Computed values

Formula & System & Functional & Remark & Gibbs energy ΔG of the post-reactive complex relative to the reactants at infinite separation (25 °C) [kJ/mol] \\
\hline
the aqueous cleavage of the Si-N bond of Si(NH2)3-NHCH3 (a cluster model of SiCN) by water (helped by H3PO4) & 3 further explicit waters, etchant at 1 mol/L, associative path & ωB97M-V/C-PCM//B3LYP-D4 & this method missed its lab check & -115.8 \\